Computed values

Crystal, Method, Remark, Activation barrier with respect to the separately adsorbed reactants [eV]
elementary step cyclo[CCH2CH2CH(O)CHCH2CH2CH]* + O* -> cyclo[CCH(O)CH2CH2CCHCH2CH2]* + OH* on the Ru(0001) surface, optB88-vdW//rev-vdW-DF2, the same calculation in rev-vdW-DF2 missed its lab check, 1.42
*NH3 + *O → *NH2 + *OH on Mo(111), optB88-vdW//rev-vdW-DF2, the same calculation in rev-vdW-DF2 missed its lab check, 0.27